Simulation summary

When C10H11Br2CuNO5S (space group No. 2) is calculated with r2SCAN+rVV10, the 4p-projected electron count per Br site in the occupied bands is 5.0 and the band center ε_4p − E_VBM of occupied Br states is -2.92 eV.